DFT results

| Compound | Symmetry | Method | Spin polarisation of the current, negative for the minority spin [%] | Lowest plasma frequency of any direction [eV] | Highest plasma frequency of any direction [eV] | Resistivity times mean free path [10⁻¹⁶ Ω m²] | Resistivity times mean free path, along the best axis [10⁻¹⁶ Ω m²] | Resistivity times mean free path, along the worst axis [10⁻¹⁶ Ω m²] |
|---|---|---|---|---|---|---|---|---|
| HfSb | Cmcm | r²SCAN | 0.0 | 2.19 | 2.38 | 28.0 | 26.4 | 31.3 |
| Y$_3$Os$_2$Ge$_3$ | Cmcm | r²SCAN | 0.0 | 1.64 | 2.72 | 36.2 | 23.1 | 51.6 |